Calculated properties

[r²SCAN with spin–orbit coupling] monoclinic Zn2BO4H (space group P21, monoclinic), electron carriers: Seebeck coefficient α for a doping density of 1e+18/cm³ at 300 K = -396 uV/K, Seebeck coefficient α for a doping density of 1e+19/cm³ at 300 K = -206 uV/K, Seebeck coefficient α for a doping density of 1e+20/cm³ at 300 K = -65 uV/K
[PBEsol with spin–orbit coupling] hexagonal TlHf2C (space group P63/mmc, hexagonal): superconducting transition temperature for μ* = 0.10 = 0.00 K, superconducting transition temperature for μ* = 0.16 = 0.00 K